Simulation summary

| Compound | Symmetry | Theory | Bulk modulus [GPa] |
|---|---|---|---|
| SnAg₄Sb | P4mm | MACE-MPA-0 (machine-learned potential) | 59 |
| Ba₃SrAsBiO | Imm2 | HISS | 39 |
| PbSnSi₂O₈ | Cmmm | PET-OMAD-S (machine-learned potential) | 218 |
| InBN₂ | I4̄2d | PET-MAD-S 1.6+D3(BJ) (machine-learned potential) | 251 |